First-principles data

At the PBEsol ΔSCF on r2SCAN+rVV10 geometries level, a C atom (in C2H5Cl3Mo; bonded to 3 H and C) of the adsorbed product of the step O-MoCl4* + BEt3 → O-MoEtCl3* + BEt2Cl (earlier: MoCl5 binds at O-H and loses Cl as HCl) on α-cristobalite SiO2(101) with 4.9 single silanols per nm² (coverage 0.61 per nm²) (remark: not checked against measurements; the product may have lower forms) shows a core-level C 1s binding-energy shift (relative to C bonded to 3 H and C in gaseous BEt3) of 0.10 eV.